Crystal & Space group & Method & Remark & Result \\
\hline
YScAu$_2$O$_6$ & No. 10 & PBEsol & doubtful & harmonic mean of the directional hole effective masses 0.948 mₑ \\
Ba$_2$CaSe$_3$ & No. 164 & LDA & - & harmonic mean of the directional hole effective masses 0.413 mₑ; G$_{Hill}$ 26.69 GPa; modulus of elasticity (Hill average) 67.40 GPa; C$_{11}$ 78.55 GPa; C$_{12}$ 26.51 GPa \\
K2SrSiO4 & I-42m & SOGGA11 & doubtful & harmonic mean of the directional hole effective masses 4.721 mₑ \\
SrThBr$_6$ & No. 12 & TASK & doubtful & harmonic mean of the directional hole effective masses 2.934 mₑ \\
Cd$_3$As$_2$O$_8$ & No. 2 & LDA & - & harmonic mean of the directional hole effective masses 1.698 mₑ \\
MgZnSiO$_4$ & No. 74 & r2SCAN & - & harmonic mean of the directional hole effective masses 0.918 mₑ \\
K2GaO2F & P-3m1 & BEEF-vdW & doubtful & harmonic mean of the directional hole effective masses 5.357 mₑ \\
AuSbSe2 & R-3m & MGGAC & - & harmonic mean of the directional hole effective masses 0.589 mₑ \\